1. tetragonal BaTiO3 in P4mm, Ce on Ti's site: r2SCAN (remark: the perfect host is probably unstable at 0 K; this charge state isn't settled) distance between Ce and its nearest neighbor O in the +1 charge state 2.14 Å, off-center displacement of Ce (charge state +1) 0.09 Å